Simulation summary

RPBE run on Cl-containing symmetric tilt CSL boundary Σ13 (431)[-111] in fcc-Cu, 1.02 solute atoms/nm² (remark: the same calculation in r2SCAN missed its lab check) finished: segregation energy at the most favorable segregation site, referenced to the lowest-energy bulk Cu site (negative means segregation is favorable) = -1.04 eV